{"formula": "non-crystalline InGaZnO₄ formed by cooling at 3 kelvin per picosecond", "case": "O atom (bonded to 1 In, 2 Ga and 1 Zn; 3.39 Å from the defect) at interstitial H (charge -1; as H on metal; nearest metals Ga at 1.7 Å, Zn at 1.9 Å, Ga at 2.4 Å, Ga at 2.6 Å and Ga at 3.2 Å)", "xc": "LAK on r²SCAN geometries", "remark": "such values missed their lab check; a learned potential made the glass; usually not the lowest form at this charge", "NQCC C_Q for ¹⁷O [MHz]": -2.04}